Computed values

r2SCAN+rVV10 predicts that a surface O atom (bonded to 5 Al; 2.2 Å below the adsorbate-free surface's top heavy atom; one of 2 alike) beside intact adsorbed AlEt3 on Al₂O₃(0001) (α phase, clean surface) (coverage 0.73 per nm²) (remark: at best metastable, as a reacted form is lower) has a shortest O–Al bond length of 1.86 Å and an O-Al bond length (max) of 2.18 Å. DFT-PBEsol gives interstitial O at the metastable form of the coincidence interface of Si-terminated NiSi2(111) with N-terminated TiN(111) (one solute atom per 0.88 nm², matched at 7:12 surface cells, rotated by 10.9°, TiN strained by -2.8% and -2.8%) (remark: the same calculation in r2SCAN missed its lab check; an idealized interface, with no sites tried inside the TiN; the clean interface may be only metastable; a lower, rearranged form isn't counted; the fracture surfaces are metastable; a lower, rearranged form on a fracture surface isn't counted; the conductor would break within itself first) a solute-induced change in the work of separation per solute atom in the Rice-Wang model, solute on the TiN side after fracture (negative = embrittling) of 2.27 eV.